| formula | symmetry | method | mixing energy relative to W₂STe₃ and W₂SSe₃ in the P3m1 structure [meV atom⁻¹] |
|---|---|---|---|
| W2STe2Se | Cm | optB88-vdW | 7.222 |